Computed values

Q: What does PBEsol on HSE06 geometries give for a Cr dopant on a Hf site in HfZrO₄ (HZO) [Pc] (polar orthorhombic phase, Hf and Zr in alternate (001) planes, charge +1, spin 1/2, about C1 symmetry, nucleus: Cr with 6 O at 1.61 to 2.13 Å, part of the defect and with the most spin) (remark: not checked against measurements; may be spin-contaminated)?
A: The quadrupole coupling eQVzz/h of ⁵³Cr is -14.5 MHz.

Task: estimate the HSE result for Cr on In's site in bixbyite In2O3 [Ia-3] (charge +2, spin 1/2, on the In site with 6 O at a mean 2.19 Å, about C2 symmetry, nucleus: Cr with 6 O at 1.73 to 2.24 Å, part of the defect and with the most spin) (remark: not checked against measurements).
Answer: quadrupole coupling eQVzz/h of ⁵³Cr -9.19 MHz and field-gradient asymmetry η 0.56

Q: What does r2SCAN on HSE06 geometries give for a substitutional Cr impurity in C (carbon) [Fd3̄m] (charge -1, spin 1/2, about D2d symmetry, nucleus: Cr with 12 C at 1.78 to 2.57 Å, part of the defect and with the most spin) (remark: not checked against measurements)?
A: The quadrupole coupling eQVzz/h of ⁵³Cr is -22.5 MHz.

Task: estimate the HSE result for Cr on Al's site in wurtzite AlN [P63mc] (charge -1, spin 2, about C3v symmetry, nucleus: Cr with 4 N at 2.03 to 2.07 Å, part of the defect and with the most spin) (remark: not checked against measurements).
Answer: quadrupole coupling eQVzz/h of ⁵³Cr -49.6 MHz and field-gradient asymmetry η 0.00

Q: What does HSE give for a Cr dopant on a Zr site in monoclinic zirconia (charge -2, spin 2, about C1 symmetry, nucleus: Cr with 4 O at 1.98 to 2.12 Å, part of the defect and with the most spin) (remark: not checked against measurements)?
A: The quadrupole coupling eQVzz/h of ⁵³Cr is -9.50 MHz and the field-gradient asymmetry η is 0.39.